First-principles data

cubic In2O3, Mg–N complex (MgIn–NO), charge +1, spin 1/2, on the In site with 6 O at a mean 2.19 Å, about C1 symmetry, nucleus: In with 5 O at 2.12 to 2.24 Å and 1 N at 2.29 Å, 2.29 Å from the atom with the most spin; r2SCAN on HSE06 geometries (remark: the sign means little, as η is near 1); ¹¹⁵In nuclear quadrupole coupling constant 104 MHz